## LuNiGa5 [P4/mmm]
DFT (r2SCAN) results
mean absorption cross section per unit volume of a small sphere in water at wavelengths from 700 to 1350 nm: 4.7 μm² per μm³
mean absorption cross section per unit volume of a small sphere in water at wavelengths from 400 to 700 nm: 11.0 μm² per μm³